{"compound": "amorphous indium-zinc oxide (1:2 In:Zn)", "system": "Zn atom (with a share of the trapped electrons; neighbours O at 1.99, 2.03 and 2.13 Å; nearest metal Zn at 2.67 Å; 1.44 Å from the defect) at an O vacancy (charge 0; the missing O was bonded to 4 Zn; nearest metals Zn at 1.4 Å, Zn at 1.6 Å, Zn at 1.7 Å, Zn at 2.3 Å and Zn at 3.1 Å)", "method": "r2SCAN", "remark": "not checked against measurements; a learned potential made the glass; with the core hole its sign may differ", "Zn 1s binding energy shift in the initial-state approximation, relative to the Zn mean in the pristine film [eV]": 0.72, "defect-induced initial-state shift in the Zn 1s binding energy of the same atom [eV]": 1.04}
{"compound": "amorphous indium-zinc oxide (1:3 In:Zn)", "system": "Zn atom (bonded to 4 O; 3.07 Å from the defect) at an O vacancy holding one H (charge -1; as H on metal; the missing O was bonded to 1 In and 3 Zn; nearest metals Zn at 1.5 Å, Zn at 1.9 Å, In at 2.2 Å, Zn at 2.7 Å and Zn at 2.9 Å)", "method": "r2SCAN", "remark": "not checked against measurements; a learned potential made the glass; it may ionize in a larger cell; metals trap two of the electrons, and in HSE06 such forms are almost never as stable as charge +1; without the cell's charged background, about 0.2 eV higher per unit of positive charge; with the core hole its sign may differ", "Zn 1s binding energy shift in the initial-state approximation, relative to the Zn mean in the pristine film [eV]": -0.07, "defect-induced initial-state shift in the Zn 1s binding energy of the same atom [eV]": 0.01}
{"compound": "amorphous indium-zinc oxide (2:1 In:Zn)", "system": "Zn atom (bonded to 4 O; 3.83 Å from the defect) at an O vacancy with one H 2.7 Å away (charge -1; as H on metal; the missing O was bonded to 3 In and 1 Zn; the metals nearest to the vacant site are In at 1.5 Å, In at 2.1 Å, Zn at 2.2 Å, In at 2.4 Å and In at 3.7 Å)", "method": "r2SCAN", "remark": "not checked against measurements; a learned potential made the glass; it may ionize in a larger cell; metals trap two of the electrons, and in HSE06 such forms are almost never as stable as charge +1; without the cell's charged background, about 0.2 eV higher per unit of positive charge; with the core hole its sign may differ", "Zn 1s binding energy shift in the initial-state approximation, relative to the Zn mean in the pristine film [eV]": 0.16, "defect-induced initial-state shift in the Zn 1s binding energy of the same atom [eV]": 0.00}
{"compound": "amorphous indium-zinc oxide (1:5 In:Zn)", "system": "Zn atom (bonded to 4 O; 3.25 Å from the defect) at an O vacancy (charge +2; the missing O was bonded to 4 Zn; nearest metals Zn at 1.7 Å, Zn at 2.4 Å, Zn at 2.7 Å, Zn at 2.9 Å and In at 3.1 Å)", "method": "r2SCAN", "remark": "not checked against measurements; a learned potential made the glass; includes a lasting rearrangement of the glass; without the cell's charged background, about 0.2 eV higher per unit of positive charge; with the core hole its sign may differ", "Zn 1s binding energy shift in the initial-state approximation, relative to the Zn mean in the pristine film [eV]": 0.05, "defect-induced initial-state shift in the Zn 1s binding energy of the same atom [eV]": -0.18}
{"compound": "amorphous gallium-zinc oxide (1:5 Ga:Zn)", "system": "Zn atom (bonded to 4 O; 3.07 Å from the defect) at an O vacancy holding two H (charge 0; as two H on metals; the missing O was bonded to 1 Ga and 3 Zn; nearest metals Ga at 1.6 Å, Zn at 2.1 Å, Zn at 2.2 Å, Zn at 3.0 Å and Zn at 3.5 Å)", "method": "r2SCAN", "remark": "not checked against measurements; a learned potential made the glass; includes a lasting rearrangement of the glass; with the core hole its sign may differ", "Zn 1s binding energy shift in the initial-state approximation, relative to the Zn mean in the pristine film [eV]": -0.07, "defect-induced initial-state shift in the Zn 1s binding energy of the same atom [eV]": -0.03}
{"compound": "amorphous gallium-zinc oxide (2:1 Ga:Zn)", "system": "Zn atom (bonded to 4 O; 3.06 Å from the defect) at interstitial H (charge +1; as a hydroxyl; nearest metals Zn at 2.4 Å, Ga at 2.4 Å, Ga at 2.5 Å, Zn at 2.6 Å and Ga at 2.7 Å)", "method": "r2SCAN", "remark": "not checked against measurements; a learned potential made the glass; without the cell's charged background, about 0.2 eV higher per unit of positive charge; with the core hole its sign may differ", "Zn 1s binding energy shift in the initial-state approximation, relative to the Zn mean in the pristine film [eV]": -0.07, "defect-induced initial-state shift in the Zn 1s binding energy of the same atom [eV]": 0.04}
{"compound": "a-InGaZnO (In:Ga:Zn = 2:1:3)", "system": "Zn atom (bonded to 4 O; 3.14 Å from the defect) at an O vacancy holding one H (charge -1; as H on metal; the missing O was bonded to 2 In and 1 Ga; nearest metals Ga at 2.0 Å, In at 2.4 Å, In at 2.4 Å, Zn at 3.1 Å and Ga at 3.1 Å)", "method": "r2SCAN", "remark": "not checked against measurements; a learned potential made the glass; it may ionize in a larger cell; metals trap two of the electrons, and in HSE06 such forms are almost never as stable as charge +1; includes a lasting rearrangement of the glass; without the cell's charged background, about 0.2 eV higher per unit of positive charge; with the core hole its sign may differ", "Zn 1s binding energy shift in the initial-state approximation, relative to the Zn mean in the pristine film [eV]": -0.07, "defect-induced initial-state shift in the Zn 1s binding energy of the same atom [eV]": -0.01}
{"compound": "amorphous In-Ga-Zn oxide (In:Ga:Zn = 1:3:6)", "system": "Zn atom (neighbours O at 1.99, 2.00 and 2.03 Å; H at 1.61 Å; nearest metal Zn at 2.89 Å; 1.61 Å from the defect) at an O vacancy holding one H (charge -1; as H on metal; the missing O was bonded to 2 Ga and 2 Zn; nearest metals Zn at 1.8 Å, Zn at 2.2 Å, Ga at 2.7 Å, Ga at 3.1 Å and Ga at 3.4 Å)", "method": "r2SCAN", "remark": "not checked against measurements; a learned potential made the glass; it may ionize in a larger cell; metals trap two of the electrons, and in HSE06 such forms are almost never as stable as charge +1; without the cell's charged background, about 0.2 eV higher per unit of positive charge; with the core hole its sign may differ", "Zn 1s binding energy shift in the initial-state approximation, relative to the Zn mean in the pristine film [eV]": 0.58, "defect-induced initial-state shift in the Zn 1s binding energy of the same atom [eV]": 0.33}